DFT results

formula & symmetry & system & method & remark & κ_L at 300 K with 1 × 10²¹ defects/cm³ [W/m·K] \\
\hline
4H-carborundum & P63mc, hexagonal & point defect As_i, 4H polytype, +5 charge state, free-carrier scattering neglected, directionally averaged & PBEsol (partly with r²SCAN force constants) + T-matrix and Boltzmann transport & the same calculation in r2SCAN missed its lab check on dopants that give free carriers; the defect's scattering is probably a little low; rough, as it's largely extrapolated to long waves; from a small supercell, whose images affect the defect strongly & 59.5 \\